compound, space group, system, functional, remark, result
a-Ga-Zn-O (cation ratio Ga:Zn = 1:1), -, "Zn atom (bonded to 4 O; 3.26 Å from the defect) at interstitial H (charge +1; as a hydroxyl; nearest metals Zn at 2.4 Å, Zn at 2.5 Å, Zn at 2.5 Å, Ga at 3.0 Å and Zn at 3.0 Å)", HSE06 on r2SCAN geometries, "such values missed their lab check; a learned potential made the glass; the sign means little, as η is near 1", ⁶⁷Zn NQCC (C_Q) -30.8 MHz
cubic beryllium telluride (BeTe), F-43m, "(100) cleavage, with a stepped cut in a cell of 5.66 × 5.66 Å", PBEsol on rescaled r2SCAN geometries, "not checked against measurements; the clean faces are a reconstruction, which may need heat to form; may depend on the slab's thickness", relaxed work of separation W_sep for the lowest-energy structure found with r2SCAN (both surfaces combined) 1.667 J/m2
zincblende gallium(III) arsenide, F-43m, "Ga-on-As antisite adjacent to a Ga-on-As antisite, charge 0, spin 1, about Cs symmetry, nucleus: Ga with 4 Ga at 2.40 to 2.57 Å, part of the defect and with the most spin, mean of 2 alike", DD-PBE0 on HSE06 geometries, the ground state is unsure, site spin magnetisation (Voronoi-cell integration) 0.223 electrons
gas-phase reaction Mo(MeCp)(CO)(NO) + SiF(OH)(OSiH3)2 → MoH(OSiF(OSiH3)2)(MeCp)(CO)(NO), -, second reactant: a molecular model of a silanol beside a fluoride; surface modeled: silica, ωB97X-D3(BJ), the path may end in a higher isomer of the product, Hirshfeld charge of the molybdenum atom in the product 0.52 e
H-capped Si(110) (every first-layer Si bearing a single H), -, "ordered monolayer of the alkene C6H12 (Si-H* + R-CH=CH2 → Si-CH2CH2R*, R = butyl), 3.19 molecules per nm², 2 per cell", optB88-vdW on rev-vdW-DF2 geometries, this kind of calculation missed its lab check; such changes were mostly too negative, coating-induced vacuum level shift without band bending -0.55 eV
the reaction HfNI3* → HfNI2* + I* on Hf/N-terminated HfN(100), -, -, harmonic transition-state theory on optB88-vdW//rev-vdW-DF2, the same calculation in rev-vdW-DF2 missed its lab check on barriers; the saddle has no imaginary mode on a rigid slab, "log10 of the forward rate coefficient in s⁻¹ at 200 °C 9.2; log10 of the forward rate coefficient in s⁻¹ at 300 °C 9.8; log10 of the forward rate coefficient in s⁻¹ at 400 °C 10.2; log10 of the reverse rate coefficient in s⁻¹ per surface site at 300 °C, for unit coverages of the reacting species 11.1"
"In-Ga-Zn oxide (amorphous, 1:3:2 metal atomic ratio)", -, "H atom (neighbours Ga at 1.55 Å (which has 3 O); nearest O at 2.48 and 2.49 Å) at an O vacancy with one H 3.9 Å away (charge 0; as H on metal; the missing O was bonded to 2 Ga and 1 Zn; the metals nearest to the vacant site are Zn at 1.4 Å, Ga at 1.9 Å, Ga at 2.3 Å, Zn at 3.1 Å and Zn at 3.7 Å)", HSE06 on r2SCAN geometries, a learned potential made the glass; this form is never the stable one in HSE06, s-orbital spin population in the atom's PAW sphere 0.000 electrons
perovskite SrHfO₃ supercell of 8 formula units with 1 Hf replaced by Mg and another 2 by Nb, -, "lowest arrangement found, stress-free, space group P-1, pseudocubic axes a ≤ b ≤ c", r2SCAN+rVV10, this method missed its lab check, soft-mode share of the a-axis lattice permittivity 0.19
isolated W adatom on Al(111) whose top layer contains Pt at a fraction of 1/4, -, -, r2SCAN+rVV10, "the adatom is metastable, as it's lower once it enters or rearranges the surface; the added element's arrangement is assumed", nearest-neighbour distance to Al at the preferred adsorption site 2.52 Å; zad − z_top(clean) at the lowest-energy site 2.02 Å; absolute Hirshfeld spin moment of the adatom at its most stable site 2.64 μ_B
MoS₂ (monolayer), -, "one impact of a neutral 25 eV Kr atom, incident along the normal, on a line that passes 1.44 Å from S at the top and 1.89 Å from S at the top, slab at 0 K, depths below the host's highest atom, negative above it", r2SCAN molecular dynamics, "one trajectory, not a mean", ΔE_pot at 395.8 fs 8.52 eV
a-SiO_x with x = 1.75 (simulation cell: Si₄₀O₇₀), -, "reaction Si-O + H2 → Si-H + H-O of one molecule with one Si-O bond, at one 1.62 Å bond picked as typical, with the attacked Si bonded to 4 O, and the leaving O to 2 Si at an angle of 125° to the bond", r2SCAN on r2SCAN+rVV10 geometries, not checked against measurements; the glass is a bond-switching model, pre-reactive complex energy relative to the separated reactants (free molecule and empty glass) 0.50 eV
wurtzite zinc(II) oxide, P6₃mc, "Ba atom occupying a Zn lattice site, neutral", PBEsol, -, Ba self-force constant along the softest principal axis 10.5 eV/Å²; intermediate principal on-site spring constant k_mid of barium 10.8 eV/Å²; Ba self-force constant along the stiffest principal axis 10.8 eV/Å²
La/Nb co-doped tetragonal ZrO₂ (P42/nmc) with 6.25% La and 6.25% Nb on the cation sites, -, "clamped to the polar phase's (001) plane at -2% biaxial strain, in its own lowest orientation, one quasi-random Zr28La2Nb2O64 cell", HSE06 on r2SCAN+rVV10 geometries, not checked against measurements, theoretical bandgap energy (counting any defect levels) 4.8 eV
AlN(10-10) with one OH adsorbed at each top-layer Al site and one H at each top-layer N site, -, "surface O atom (bonded to Al, and to Ti of the adsorbate; level with the adsorbate-free surface's top heavy atom) beside the adsorbed product of the step O-H* + Ti(NMe2)4 → O-Ti(NMe2)3* + HNMe2, coverage 1.08 per nm²", r2SCAN ΔSCF on r2SCAN+rVV10 geometries, "its lab check passed, but had no case like this; the surface is metastable, as it has a lower form; the product may have lower forms", "O 1s core ionization energy (relative to the vacuum level of the surface with no adsorbate, calibrated using one experimental peak) 534.98 eV"
SiH₃N(CH₃)₂* → SiH₂N(CH₃)₂* + H* on Si-terminated TaSi₂(10-12) with 11.8 Si/nm² preadsorbed, -, 1.53 nm² cell, rev-vdW-DF2, this method missed its lab check on clean surfaces' barriers; the saddle has no imaginary mode on a rigid slab; it binds differently on the clean surface, ΔETS relative to the clean surface (gas-phase reference for both) 1.10 eV
a-Ga-Zn-O (cation ratio Ga:Zn = 1:5), -, "O atom (bonded to 4 Zn; 2.71 Å from the defect) at an O vacancy holding one H (charge -1; as H on metal; the missing O was bonded to 1 Ga and 2 Zn; nearest metals Ga at 1.5 Å, Zn at 1.5 Å, Zn at 1.9 Å, Zn at 3.1 Å and Zn at 3.2 Å)", r2SCAN, "such values missed their lab check; a learned potential made the glass; it may ionize in a larger cell; metals trap two of the electrons, and in HSE06 such forms are almost never as stable as charge +1", ¹⁷O QCC (C_Q) -1.60 MHz; electric field gradient asymmetry parameter 0.09
antipolar o-Hf₀.₅Zr₀.₅O₂ (Pbca) with 12.5% Gd cation substitution compensated by 3.12% vacancies on the O sublattice, -, "clamped to the polar phase's (111) plane at 0% biaxial strain, in its own lowest orientation, one quasi-random Hf14Zr14Gd4O62 cell", r2SCAN, not checked against measurements, energy relative to the polar o-phase (Pca2_1) film -1.0 meV per formula unit
amorphous In-Ga-Zn oxide (In:Ga:Zn = 2:3:1), -, "In atom (bonded to 5 O; 2.57 Å from the defect) at interstitial H (charge -1; as H on metal; nearest metals In at 1.8 Å, Zn at 1.9 Å, Ga at 2.3 Å, In at 2.6 Å and In at 3.5 Å)", r2SCAN, "not checked against measurements; a learned potential made the glass; usually not the lowest form at this charge; includes a lasting rearrangement of the glass; without the cell's charged background, about 0.2 eV higher per unit of positive charge; with the core hole its sign may differ", "initial-state ΔBE(In 1s) vs. the In mean in the defect-free film 0.23 eV; ΔEB(In 1s, initial state) with respect to the same site in the defect-free cell 0.17 eV"
aqueous cleavage of the Si-H bond of SiH(CH3)2-H (a cluster model of hydrogen-rich SiC or SiCO) by HF, -, "3 further explicit waters, etchant at 1 mol/L, direct path with no adduct", PBE0-D3(BJ)/SMD//B3LYP-D4, this method missed its lab check; the change with temperature is unreliable, per-bond log10 TST rate (rate in s⁻¹) for 1 M etchant at T = 80 °C -4.0
the reactant complex of the gas-phase protolysis MoO(NH2)2Cl2 + NH3 → MoO(NH2)3Cl + HCl, -, singlet, r2SCAN-D4//ωB97X-D3(BJ), not checked against measurements, relative enthalpy at 298 K (vs. separated reactants) -62.1 kJ/mol
orthorhombic titanium disilicide (TiSi₂), Cmcm, "Ar in an interstitial position, another low site, Ar takes a site of Si and pushes that atom out, Ar next to 2 Ti and 7 Si, host Si displaced off the lattice sites, 0.69 Å from the nearest ideal Si site", r2SCAN, "not checked against measurements; the lowest interstitial has a host atom off its site, which may take a high barrier to reach; the small cell strains the interstitial, raising its energy", "ΔE without ZPE vs. the lowest-energy r2SCAN site (Ar next to 2 Ti and 7 Si, host Si off-lattice) 0.09 eV"
an O vacancy with added S near the interface of amorphous HfO2 on amorphous In2O3, -, 5.4 Å into the amorphous HfO2 from interface 1, HISS, one site in one model; a metastable level in HSE06; includes a wider rearrangement of the stack; an unsure charge correction; the same calculation in HSE06 missed its lab check, (+3/+2) charge transition level above the VBM of amorphous In₂O₃ 1.73 eV
bcc Mo Σ3(110) twist GB with Mg solute, -, "substituting for Mo, 4.75 solute atoms per nm²", LAK + Landauer transport, the same calculation in r2SCAN missed its lab check on pure metals' clean boundaries; the solute hardly binds there; the solute's site lies off the boundary plane; may not be converged, ΔRA relative to the clean boundary 0.486 fΩ m²; areal resistance 1.28 fΩ m²; mean electron reflection probability 58.7 %; Landauer conductance divided by cross-sectional area 0.4595 ×10¹⁵ S/m²
anatase titania, -, "Mn atom occupying a Ti lattice site, charge +1, spin 2, about Cs symmetry, nucleus: O with 1 Mn at 1.88 Å and 2 Ti at 1.95 to 2.02 Å, 1.88 Å from the atom with the most spin, mean of 2 alike", HSE06, "a lower, rearranged state exists; a state with opposed spins is lower; the ground state is unsure", p-orbital spin population in the atom's PAW sphere 0.056 electrons
"In-Ga-Zn oxide (amorphous, 1:1:2 metal atomic ratio)", -, "Zn atom (bonded to 4 O; 3.21 Å from the defect) at an O vacancy holding two H (charge 0; as two H on metals; the missing O was bonded to 2 In and 2 Zn; nearest metals Zn at 1.8 Å, In at 2.2 Å, In at 2.4 Å, Zn at 2.6 Å and Ga at 3.3 Å)", HSE06 on r2SCAN geometries, such values missed their lab check; a learned potential made the glass, ⁶⁷Zn NQCC (C_Q) -25.0 MHz
Mg cluster with 6 atoms on Ta(110), -, "lowest form found, unreacted with the surface", PBEsol, "the same calculation in r2SCAN+rVV10 missed its lab check; a larger cell may hold a lower, longer shape", "average adatom–adatom binding energy per atom of the cluster, isolated-adatom reference (positive = attractive) 0.01 eV; adatom detachment energy (one atom, final state an isolated adatom) 0.03 eV; energy per atom relative to the bulk metal -0.45 eV; Eb = (E_slab + n E_atom − E_cluster/slab)/n 2.16 eV; ΔE of fission into supported clusters of size 4 and 2 0.13 eV; ΔE of fission into supported clusters of size 3 and 3 0.21 eV"
"hydroxylated monoclinic HfO2(-111), with 2.3 terminal OH, 2.3 bridging OH and 2.3 H2O per nm²", -, "N atom (in C4H13N2Si; bonded to 2 C and Si) of the adsorbed product of the step O-H* + SiH(NMe2)3 → O-SiH(NMe2)2* + HNMe2, coverage 0.76 per nm²", r2SCAN ΔSCF on r2SCAN+rVV10 geometries, "its lab check passed, but had no case like this; the product may have lower forms", "N 1s core ionization energy (relative to the vacuum level of the surface with no adsorbate, calibrated using one experimental peak) 403.52 eV"
wurtzite gallium(III) nitride, P6₃mc, "Sc atom occupying a Ga lattice site adjacent to the N self-interstitial, charge 0, spin 1/2, about C1 symmetry, nucleus: Sc with 5 N at 2.01 to 2.16 Å, part of the defect, 2.01 Å from the atom with the most spin", HSE06, transition-metal guests' couplings missed their lab check, Fermi contact hyperfine coupling of ⁴⁵Sc -11.5 MHz; anisotropic hyperfine constant b of ⁴⁵Sc (A∥ = a + 2b) 2.79 MHz
zincblende ZnO with 16.7% Co cation substitution, -, "stress-free, one quasi-random Zn40Co8O48 cell", PBEsol, not checked against measurements; an electronic state is unsure, lattice parameter a 4.539 Å
cubic iridium (Ir), Fm-3m, "Mn_Ir + H_i defect complex, 108-site supercell, 3.28 Å apart, sharing 3 host neighbours, H beside 6 Ir", r2SCAN, -, relaxation volume change ΔV_rel on pairing 0.0 Å^3; largest shift in position of any host atom 0.05 Å; Bader charge on Mn 0.99 e; minimum Mn-Ir distance 2.71 Å; displacement of Mn from the ideal lattice site 0.01 Å; Bader charge on H 0.01 e
hydroxylated β-Ga₂O₃(010) with 5.8 terminal and 5.8 bridging OH/nm², -, "reaction O-GaMe2* + H2O2 → O-GaMe(OMe)* + H2O (oxidant's insertion; following O-H* + GaMe3 → O-GaMe2* + CH4; the grafted Ga is bonded to one O and one OH of the surface), 1.37 nm² cell", RPBE//r2SCAN+rVV10, not checked against measurements, "adsorption energy before reaction (negative if bound) -0.16 eV; energy of the separated products relative to the separated reactants -3.43 eV; reaction energy at the most stable site found, from separated reactants to separated products -3.57 eV; reaction energy excluding product desorption (separated reactants to adsorbed products) -3.46 eV; desorption energy of the gas-phase product 0.03 eV"
intermediate of the gas-phase oxidative addition Ru(dmbd)(CO)2 + PH3 → RuH(dmbd)(PH2)(CO)2, -, "singlet, with both the old and the new bonds; dmbd: 2,3-dimethylbutadiene", ωB97X-D3(BJ), -, distance between the P and H atoms whose bond is broken in the reaction 1.57 Å; MBO(P–H) for the bond broken during the reaction 0.60; d(Ru–P) for the bond formed by the reaction 2.52 Å; Ru–P Mayer BO (bond made in the reaction) 0.53; d(Ru–H) for the bond formed by the reaction 1.75 Å; Ru–H Mayer BO (bond made in the reaction) 0.33